C$_{16}$H$_{12}$CdN$_{10}$S$_2$ (P$\bar{1}$) / r2SCAN+rVV10 / elastic constant (C45): -1.0 GPa / elastic constant (C46): 0.4 GPa / elastic constant (C56): 0.0 GPa
Ra$_3$U$_4$O$_{12}$ (C2/m) / r2SCAN+U / mean Bader charge (Ra): 1.63 e / mean Bader charge (U): 2.69 e / mean Bader charge (O): -1.30 e
CaScAgAu (P4mm) / r²SCAN (remark: metallic, and in good metals electrons carry most of the heat) / bulk over shear modulus: 2.59 / longitudinal sound speed: 3.67 km/s / transverse sound speed: 1.85 km/s / mean sound speed: 2.07 km/s / Debye temperature: 221 K / minimum lattice thermal conductivity: 0.52 W/(m K)
SrAuAl$_2$ (Cmcm) / r²SCAN / calculated band gap: 0.00 eV